Calculated properties

According to rev-vdW-DF2, CH-for-S substitution in a free-standing octahedral (1T) ZrS₂ monolayer (remark: a carrier spreads over the cell; one charge is never the lowest in HSE06 (negative U); such values missed their lab check) has a trap level E_t − E_v (0/1+) of 0.52 eV, a trap depth E_c − E_t (0/1+) of 0.62 eV, an absolute (+1/0) transition level (vacuum level = 0) of -6.08 eV, a trap level E_t − E_v (1-/0) of 0.22 eV, a trap depth E_c − E_t (1-/0) of 0.92 eV and an absolute (0/-1) transition level (vacuum level = 0) of -6.38 eV.
At the r2SCAN ΔSCF on r2SCAN+rVV10 geometries level, an N atom (in C2H6N; bonded to 2 C, and to Ge of the surface) of reacted Ta(NMe2)5 (split into C8H24N4Ta (on Ge) and C2H6N (on Ge)) on bare Ge(100) p(2×2) surface with tilted dimers (adsorbate coverage of 0.78 per nm²) (remark: its lab check passed, but had no case like this; other products may be lower) shows a BE(N 1s) relative to E_vac of the surface prior to adsorption (single-line experimental calibration) of 402.53 eV.
According to DFT (PBEsol), the band of the scissor of NH2 bonded to Si (the higher in wavenumber of 2 such; one mode per cell) at the reacting site after the step Ru(chd)(CO)3 → Ru(chd)(CO)2* + CO (chd = 1,3-cyclohexadiene) on β-Si₃N₄(0001) with 6.0 NH₂/nm² and 6.0 NH/nm² (cell area 1.5 nm²) (remark: not checked against measurements; the product may have lower forms) has a surface-normal component of the infrared intensity per cell of 18 km/mol.
At the r2SCAN+rVV10//rev-vdW-DF2 level, the reaction chd* → cyclo[CH2CHCHCHCHCH]* + H* on Ir(111) precovered with 1.9 (Cp) per nm² (1.61 nm² cell, chd: 1,3-cyclohexadiene) (remark: the same calculation in rev-vdW-DF2 missed its lab check on clean surfaces' barriers; the layer has a lower arrangement that the search missed; any barrier to entering the layer is left out) shows a transition-state energy relative to the gas-phase reactant of -2.00 eV.
According to PBEsol on HSE06 geometries, the Sc_Ga–V_Ga pair in wurtzite gallium mononitride (charge -2, spin 1/2, about C1 symmetry, nucleus: Sc with 4 N at 1.94 to 2.17 Å, part of the defect, 4.59 Å from the atom with the most spin) (remark: transition-metal guests' couplings missed their lab check) has an isotropic component of the ⁴⁵Sc hyperfine interaction of -0.36 MHz and an anisotropic hyperfine constant b of ⁴⁵Sc (A∥ = a + 2b) of -0.40 MHz.
At the RPBE//rev-vdW-DF2 level, the SiH₂I₂* → SiH₂I* + I* step on Si-terminated t-WSi₂(112) at a CO precoverage of 9.6 nm⁻² (surface cell area 1.24 nm²) (remark: the surface itself rearranges; the layer rearranges into a lower form than its reference; an adsorbed state may be short-lived; the layer has a lower arrangement that the search missed; the barrier may be too high, as the path starts above the reactants' lowest state; counts from the reactant's rearranged layer; the top may be too high, as its layer is in a higher form than the reactant's; the search may have missed a lower arrangement of the layer; may include a further rebuilding of the surface; the layer is metastable; only an estimate, as no saddle converged; the reactant is unbound in this method, so this means little) shows a barrier height from the adsorbed reactant to the transition state of 1.78 eV.
According to LAK on r2SCAN geometries, an O atom (bonded to 4 In; 2.80 Å from the defect) at an O vacancy holding two H (charge 0; as two H on metals; the missing O was bonded to 4 In; nearest metals In at 2.2 Å, In at 2.2 Å, In at 2.2 Å, In at 2.4 Å and In at 3.7 Å) in amorphous In-Ga mixed oxide with a molar In-to-Ga ratio of 3:1 (remark: such values missed their lab check; a learned potential made the glass) has a nuclear quadrupole coupling constant C_Q of ¹⁷O of -2.34 MHz.
According to r2SCAN with HSE06 band edges, the Mo_Zn defect in ordered Mg₀.₅Zn₀.₅O in Pmc2₁ (atomically ordered alloy) (remark: an unsure finite-size correction; such peaks were too low in GaN) has an E_em (radiative e⁻ capture, initial charge +3) of 1.48 eV.
According to DD-PBE0 on HSE06 geometries, the Wᵢ defect in zinc blende Si₀.₅Ge₀.₅ in F-43m (an ordered alloy, charge +1, spin 1/2, about C3v symmetry, nucleus: Si with 4 Ge at 2.39 to 2.41 Å, 4.6 Å from the atom with the most spin, mean of 6 alike) (remark: sensitive to the k-mesh; the isotropic part lacks core polarization) has a ²⁹Si isotropic hf coupling (A_xx + A_yy + A_zz)/3 of 3.08 MHz and a ²⁹Si anisotropic hyperfine parameter b (with A∥ = a + 2b) of 0.27 MHz.
According to RPBE//rev-vdW-DF2, the reaction Al(N(CH3)2)3I* → Al(N(CH3)2)2I* + N(CH3)2* on Al/Cu-terminated θ-CuAl2(101) has a barrier height from the adsorbed reactant to the transition state of 0.14 eV.
At the HISS level, the N_Si–Pt_Si pair in diamond cubic elemental silicon in Fd-3m (net magnetization 0 μB (q = +1), 1 μB (q = 0)) (remark: one charge is never the lowest (negative U); from an extrapolated curve; such barriers missed their lab check, and real ones can be far lower) shows a classical electron-capture energy barrier from the crossing of the configuration-coordinate curves, initial charge +1 of 0.75 eV.
At the r2SCAN+rVV10 level, the band of the up-and-down vibration of H bonded to three Ru (one mode per cell) at the reacting site after the step NH2* → NH* + H* (earlier: NH2 is adsorbed alone) on bare Ru(0001) surface (cell area 1.0 nm²) (remark: such values missed their lab check in r2SCAN+rVV10; the product may have lower forms) shows a harmonic frequency of 1208 cm⁻¹ and a harmonic frequency of the deuterated isotopologue (D replacing H) of 856 cm⁻¹.
At the RPBE on rescaled rev-vdW-DF2 geometries level, hydrogen outdiffusion at the palladium (111) surface (H overlayer of areal density 10.1 nm⁻² (6 atoms per cell), most weakly held atom rising from its optimal site 2.15 to 4.3 Å beneath the surface to its optimal site no more than 2.15 Å beneath it, remainder left adsorbed) (remark: not checked against measurements) shows an overall classical barrier height (ZPE excluded) of 0.12 eV.
According to r2SCAN+rVV10, Y on C(111) diamond fully capped with H (one per top C atom), single-adatom limit (remark: this method missed its lab check on barriers) has a minimum activation energy for surface diffusion by hopping of 0.002 eV.
At the level of a mean-field microkinetic model on RPBE//rev-vdW-DF2 (worse than guessing on published processes), the MoCp(CO)2(NO)/purge/H₂O/purge sequence for thermal ALD of Mo on Mo(111) (doses: 10 Pa for 2 s then 100 Pa for 10 s, with 5 s purges) (remark: this model missed its lab check; the precursor already loosens a ligand as it lands; the model has no sink for the precursor's carbon, so any that stays limits growth; no sign that the precursor is stable; saturation is unsure, as dense layers rebuild the surface) shows a maximum ALD window temperature in a 50–400 °C scan of 400 °C.
At the r2SCAN meta-GGA level, the Ga_Zr–Ge_Zr pair in monoclinic zirconium(IV) oxide in P2₁/c (charge state -1) (remark: such values missed their lab check, which had only other elements) shows an initial-state Zr 3d BE shift vs. pristine bulk (one atom, 3.0 Å from defect center) of -0.33 eV, an initial-state Zr 3d BE shift vs. pristine bulk (one atom, 3.9 Å from defect center) of -0.36 eV, an initial-state Zr 3d BE shift vs. pristine bulk (one atom, 4.2 Å from defect center) of -0.17 eV and an initial-state Zr 3d BE shift vs. pristine bulk (one atom, 5.5 Å from defect center) of -0.31 eV.
According to DFT (PBEsol), the band of the skeletal bend at N bonded to two C and Hf (mixed with the skeletal bend at Hf bonded to N and four O; one mode per cell) at the reacting site after the step O-H* + (O)2Hf(NEtMe)2* → (O)3Hf(NEtMe)* + HNEtMe (earlier: Hf(NEtMe)4 binds at O-H and loses NEtMe as HNEtMe, then the grafted group loses NEtMe as HNEtMe to another O-H) on a-SiO₂ terminated by OH at an areal density of 4.1 nm⁻² (cell area 1.5 nm²) (remark: not checked against measurements; one small patch, and a learned potential made the glass; the product may have lower forms) has a surface-normal component of the infrared intensity per cell of 0.9 km/mol.
At the RPBE on r2SCAN geometries level, vacancy-assisted Ru migration in zirconium disilicide in Cmcm (on Zr's site, paired with a Zr vacancy, axes c < a < b) (remark: not checked against measurements; activation energies built on it missed their lab check) shows an E_m along [100] of 3.47 eV, an upper bound on E_m for in-plane migration in (010) of 3.69 eV, an upper bound on the migration barrier for three-dimensional diffusion of 4.87 eV and an energy of the highest solute–vacancy exchange transition state above the lowest-energy solute–vacancy pair of 3.47 eV.
At the TASK level, an O vacancy with added N near the interface of amorphous Al2O3 on amorphous InGaZnO4 (1.2 Å into the amorphous Al2O3 from interface 1) (remark: one site in one model; one charge is only metastable; the glass itself may hold the carrier; the passivant doesn't stay bonded at the defect; includes a wider rearrangement of the stack; an unsure charge correction; the same calculation in HSE06 missed its lab check) shows a (+5/+3) charge transition level above the VBM of amorphous InGaZnO₄ of 0.07 eV.
According to rev-vdW-DF2, the band of the bend of OH bonded to Hf (mixed with the Hf-O stretch of OH bonded to Hf; bend of OH bonded to two Hf; one mode per cell) at the reacting site before the step O-H* + SiMe3(NMe2) → O-SiMe3* + HNMe2 on amorphous HfO2 with 6.7 OH per nm² (1.2 nm² cell) (remark: such values missed their lab check in r2SCAN+rVV10; one small patch, and a learned potential made the glass; less sure, as it couples to atoms that were held) has a harmonic frequency of 529 cm⁻¹.
According to rev-vdW-DF2, CH₃CH₂CH₃ on the (100) surface of rhodium (remark: this method missed its lab check on binding energies) has a ΔG_ads (harmonic approximation, 200 °C, 10 Pa) of 0.62 eV, a ΔG_ads (harmonic approximation, 300 °C, 10 Pa) of 0.83 eV and a ΔG_ads (harmonic approximation, 400 °C, 10 Pa) of 1.05 eV.
According to r2SCAN meta-GGA, diffusion of interstitial Br in trinickel aluminide in Pm-3m (Br kick-out mechanism on the Ni sublattice, rate-limiting saddle for three-dimensional diffusion, 5 Ni and 2 Al around Br, host Ni relaxed off-site) (remark: run without spin, though r2SCAN would give the crystal moments; rough, from a coarse k-mesh) has a defect relaxation volume of 29.8 Å^3.
According to r2SCAN meta-GGA, Au solute atom at an Ti lattice site near the I2 SF on (0001) of titanium in P6₃/mmc (remark: this method probably overstates the magnetism) has a magnetic moment of Au at the site nearest the fault plane of 0.00 μB.
At the binary-encounter-Bethe (BEB) theory on G0W0 levels//ωB97X-D3(BJ) level, gaseous RuMe3 (name: trimethylruthenium) (remark: not checked against measurements) shows a total ionisation cross section σ_ion for 8 eV electrons of 0.0452 Å², a total ionisation cross section σ_ion for 10 eV electrons of 0.753 Å², a total ionisation cross section σ_ion for 12 eV electrons of 1.96 Å², a total ionisation cross section σ_ion for 15 eV electrons of 4.24 Å², a total ionisation cross section σ_ion for 20 eV electrons of 8.35 Å² and a total ionisation cross section σ_ion for 30 eV electrons of 13.6 Å².